DFT results

| Crystal | Theory | Result |
|---|---|---|
| Pm-3m NdZn(110) on Pnma TiSi(110) | r2SCAN+rVV10 | W_sep 2.45 J/m2; shortest nearest-neighbor distance across the interface 2.38 Å; CPD -0.619 eV |
| Fm-3m ZrO2 (110) deposited on F-43m CuBr (110) | r2SCAN+rVV10 | W_sep 0.566 J/m2; shortest nearest-neighbor distance across the interface 1.86 Å; interface dipole -1.42 eV |
| C2/c CaAl4O7 (110) deposited on Fm-3m KF (100) | r2SCAN+rVV10 | W_sep 1.17 J/m2; shortest nearest-neighbor distance across the interface 1.75 Å; interface dipole 2.51 eV |
| Pbam Y4C5(010) on Pnma NiSi(011) | r2SCAN+rVV10 | W_sep 3.07 J/m2; shortest nearest-neighbor distance across the interface 1.79 Å; CPD -1.68 eV |
| Pnma MoO3 (100) deposited on Fd-3m La2Zr2O7 (110) | r2SCAN+rVV10 | W_sep 0.310 J/m2; shortest nearest-neighbor distance across the interface 2.39 Å; interface dipole 1.01 eV |
| I4/mmm ZrH2(101) on Fm-3m Au(111) | r2SCAN+rVV10 | W_sep 2.23 J/m2; shortest nearest-neighbor distance across the interface 2.36 Å; CPD -1.30 eV |
| P63/mmc Ti3SiC2(0001) on Pm-3m MgAg(111) | r2SCAN+rVV10 | W_sep 2.96 J/m2; shortest nearest-neighbor distance across the interface 2.73 Å; CPD 0.931 eV |
| Fm-3m NdN (100) deposited on Ia-3 Sc2O3 (100) | r2SCAN+rVV10 | W_sep 1.68 J/m2; shortest nearest-neighbor distance across the interface 2.04 Å; interface dipole 0.182 eV |